Simulation summary

Formula; Space group; Theory; Relative coherence contribution to the lattice thermal conductivity at 300 K (BTE, r2SCAN) [%]; Lattice thermal conductivity anisotropy ratio κ_max/κ_min at 300 K (BTE, r2SCAN); r2SCAN BTE phonon thermal conductivity κph in the direction of poorest heat conduction at 300 K [W/(m K)]; Mean fractional phonon linewidth ⟨Γ/ω⟩ at T = 300 K from r²SCAN [%]; Tr(κL)/3 at 300 K from DFT (r2SCAN) and the Boltzmann transport equation [W/(m K)]
CaSi2O5; P-1; Boltzmann equation in r²SCAN; 10.90; 2.10; 4.20; 1.3; 6.72